rev-vdW-DF2 gives the reaction Ir(CH2CHCH2)2(CH2CHCH)* → Ir(CH2CHCH2)2* + CH2CHCH* on Si-terminated IrSi(011) (axes b < a < c) a Ir-C distance in the transition state (breaking bond) of 2.73 Å, a magnitude of the transition state's imaginary frequency (rigid slab) of 190 cm-1, a net Bader charge on the adsorbate in the transition state of -2.69 e and a zero-point correction to the forward barrier of -0.04 eV.